Simulation summary

| Crystal | Symmetry | Case | Functional | Result |
|---|---|---|---|---|
| MgZnO2 | Cm, monoclinic | biaxial ε∥ = +0.75%, (001) plane | rigid-ion Morse (force field) | strain-induced change in total energy 0.628 meV per atom; direction-averaged in-plane stress σip (positive for tension) 1.122 GPa |
| ScAlO3 perovskite | Pnma, orthorhombic | biaxial ε∥ = +1.2%, (001) plane | rigid-ion Morse (force field) | strain-induced change in total energy 3.726 meV per atom; direction-averaged in-plane stress σip (positive for tension) 5.113 GPa |
| WMoS4 | P-6m2, hexagonal | under uniaxial strain of +1.5% in the [0001] direction, other dimensions fixed | r²SCAN+D3(BJ) | strain-induced change in total energy 0.463 meV per atom; uniaxial tensile stress (negative in compression) 0.726 GPa |
| CaCu2O2 | I41/amd, tetragonal | under uniaxial strain of +1.6% in the [110] direction, other dimensions fixed | PBE | strain-induced change in total energy 0.168 meV per atom |
| In4Ga3AlN8 | Pm | -2% biaxial strain in the (001) plane | PET-OMAD-S (machine-learned potential) | strain-induced change in total energy 8.300 meV per atom; direction-averaged in-plane stress σip (positive for tension) -5.081 GPa |
| PdNi | P-6m2 | +2.25% biaxial strain in the (10-10) plane | MEAM (force field) | strain-induced change in total energy 11.20 meV per atom; direction-averaged in-plane stress σip (positive for tension) 5.797 GPa |
| ScBiO3 | Cc, monoclinic | biaxial ε∥ = -3.6%, (100) plane | PBEsol | strain-induced change in total energy 23.45 meV per atom; direction-averaged in-plane stress σip (positive for tension) -7.807 GPa |
| Pb8Se7Te | C2/m, monoclinic | biaxial ε∥ = -1%, (100) plane | r²SCAN | strain-induced change in total energy 1.424 meV per atom; direction-averaged in-plane stress σip (positive for tension) -0.740 GPa |